Simulation summary

When TiMn2Ga [Fm-3m] (-1.2% biaxial strain in the (001) plane) is calculated with r2SCAN (remark: doubtful; without LO-TO splitting), the ω_max(Γ) is 250 cm-1.

When chalcopyrite MgSiP2 (at 1 GPa) is calculated with r2SCAN (remark: without LO-TO splitting), the ω_max(Γ) is 489 cm-1.

When the Ti-Ir-Rh-Cd compound TiIrRhCd [F-43m] is calculated with HSE06 (remark: without LO-TO splitting), the ω_max(Γ) is 211 cm-1.

When BaPdAs2 [Cmcm] is calculated with SevenNet-l3i5 (machine-learned potential) (remark: without LO-TO splitting), the ω_max(Γ) is 186 cm-1.

When In2Al2AsSb3 [P-4m2] (on the lattice of In2Al2PSb3) is calculated with HSE06 (remark: without LO-TO splitting), the ω_max(Γ) is 344 cm-1.

We ran r2SCAN+D3(BJ) on Hf2SnSSe5 [P3m1] (remark: without LO-TO splitting) and found that its ω_max(Γ) is 301 cm-1.

We ran r2SCAN+D3(BJ) on SnW2S3Se3 [Cm] (remark: without LO-TO splitting) and found that its ω_max(Γ) is 382 cm-1.

We ran PBEsol on Mn4PtNi [Cmmm] (remark: doubtful; without LO-TO splitting) and found that its ω_max(Γ) is 302 cm-1.

When Ag4Cl3Br [I-42m] is calculated with r2SCAN (remark: without LO-TO splitting), the ω_max(Γ) is 195 cm-1.

When TiPdP (titanium palladium phosphide) [P-62m] is calculated with PBEsol (remark: without LO-TO splitting), the ω_max(Γ) is 383 cm-1.

When In4CdP4Se [R3m] is calculated with MACE-MPA-0 (machine-learned potential) (remark: without LO-TO splitting), the ω_max(Γ) is 320 cm-1.

When K2HfI6 [R-3] is calculated with PET-OMat-S+D3(BJ) (machine-learned potential) (remark: without LO-TO splitting), the ω_max(Γ) is 150 cm-1.